formula, space group, system, theory, remark, result
gas-phase protolysis Si(CH3)2(N(CH3)2)(NH2) + NH3 → Si(CH3)(N(CH3)2)(NH2)2 + CH4, -, -, r2SCAN-D4//ωB97X-D3(BJ), the same calculation in ωB97M-V missed its lab check on activation energies, singlet TS enthalpy relative to isolated reactants (T = 298 K) 180.9 kJ mol⁻¹
C diffusion along the Σ5 (001) twist grain boundary in bcc Mo, -, -, r2SCAN, this method missed its lab check, diffusion barrier of interstitial C along [310] 1.94 eV; diffusion barrier of interstitial C along [-130] 1.94 eV
A-type lanthanum(III) oxide, -, "Y dopant on a La site, charge -1, spin 1/2, about Cs symmetry, nucleus: La with 7 O at 2.37 to 2.86 Å, with the most spin", HSE06, the defect's images may have set the spin's place, atomic spin population (Voronoi partitioning) 0.088 electrons; integrated p spin density inside the atomic PAW sphere 0.003 electrons; integrated d spin density inside the atomic PAW sphere 0.038 electrons; f-projected spin magnetization within the atom's PAW sphere 0.010 electrons
intermetallic CuBe, Pm-3m, under [111] uniaxial tensile stress, r2SCAN, -, strain perpendicular to both the pulling direction and [1-10] at 1% axial extension -0.2 %; strain perpendicular to both the pulling direction and [1-10] at 2.5% axial extension -0.4 %; strain perpendicular to both the pulling direction and [1-10] at 5% axial extension -0.8 %; strain perpendicular to both the pulling direction and [1-10] at 7.5% axial extension -1.2 %; strain perpendicular to both the pulling direction and [1-10] at 10% axial extension -1.7 %